Calculated properties

Formula  Symmetry  System  Theory  Remark  Work function φ [eV]
tetragonal Co4PdAl5(110)  P4/mmm, #123  film thickness 7.9 Å  PBEsol  -  4.9
triclinic ordered Zr0.5Ti0.5Si2(010)  P-1, #2  film thickness 5.0 Å  PBEsol  -  4.2
Ba2Pd6GeAs  R-3m  (11-20) surface, 10.0 Å film  HSE06  -  3.8
UPAs  P4/nmm  (100) surface, 7.6 Å film  r2SCAN  doubtful  4.3
Ag2In  -  (001) film, film thickness ca. 12 Å, {0001} surface in the underlying hexagonal setting, Ga substitution at the outermost In positions  PBEsol  -  4.5
tetragonal Ni2ZrGe2(100)  P4/nmm, #129  film thickness 5.7 Å  PBEsol  -  4.4
ScOI  -  nitrogen-for-oxygen substitution (site 2 of 2) in a sheet, substituted fraction x = 1/8  HSE06  doubtful  6.5
monoclinic AuCu2NiSn2(100)  C2/m, #12  film thickness 6.5 Å  HSE03  -  4.4
tetragonal Ta8W(100)  I4/mmm, #139  film thickness 19.6 Å  PBEsol  -  3.9
tetragonal ordered RuGe0.25Si0.75(110)  P4/mmm, #123  film thickness 6.2 Å  r2SCAN  -  4.9
orthorhombic Ir5Rh(110)  Amm2, #38  film thickness 6.9 Å  HSE06  -  5.2
Ti5Co4Cu  P4/mmm  (110) surface, 4.1 Å film  PBEsol  -  4.1
tetragonal WMo2O6(100)  P4_2/mnm, #136  film thickness 7.4 Å  HSE06  -  6.3
tetragonal ordered Ga0.4Al0.6Sb(100)  I-4m2, #119  film thickness 6.5 Å  PBEsol  doubtful  4.8
VCuAl  -  (001) film, film thickness ~8 Å  PBEsol  -  4.6
TiRu6Si5  Cmmm  (010) surface, 6.2 Å film  PBEsol  -  5.0
tetragonal ZrInTe(100)  I4/mmm, #139  film thickness 8.0 Å  HSE06  -  4.4
tetragonal AgCu9(101)  P4/mmm, #123  film thickness 5.1 Å  HSEsol  -  4.4
rhombohedral La2Sc3(11-20)  R-3m, #166  film thickness 3.4 Å  PBEsol  -  2.8
cubic V3Ir(110)  Fm-3m, #225  film thickness 4.2 Å  HSE06  -  4.7
tetragonal Ta2WO6(001)  P4_2/mnm, #136  film thickness 8.5 Å  HSE06  -  3.0
hexagonal La6IrSn2(10-10)  P-62m, #189  film thickness 7.3 Å  HSE06  -  2.6
TaMn  -  (110) film, film thickness ~13 Å  r2SCAN  -  4.7
tetragonal Zr2Rh2Au(100)  P4/mbm, #127  film thickness 11.0 Å  r2SCAN  doubtful: the cells may differ in a second way, such as a distortion that only some of them made, so their differences needn't come from the stated change  3.7
MgNi2In  -  (10-10) film, about 11 Å thick (on the ordered crystal's own axes), with Tl for the outermost In  BEEF-vdW  -  4.6
monoclinic PtPdZn4(100)  C2/m, #12  film thickness 12.2 Å  PBEsol  -  4.0
rhombohedral Ti2GaC(11-20)  R3m, #160  film thickness 9.1 Å  r2SCAN  -  2.9
Ta3B2  -  (101) film, ~9 Å thick, outermost Ta replaced by V  HISS  -  4.0
tetragonal Hf5Fe4Pd(101)  P4/mmm, #123  film thickness 12.1 Å  PBEsol  -  4.0
trigonal BaZrPd2Sb2(11-20)  P-3m1, #164  film thickness 9.1 Å  SOGGA  -  3.5
YCuSi  P63/mmc  (11-20) surface, 10.2 Å film  r2SCAN+D3(BJ)-ATM  -  3.9
Ti4NbGa3  I4/mmm  (100) surface, 10.9 Å film  HSE06  -  4.6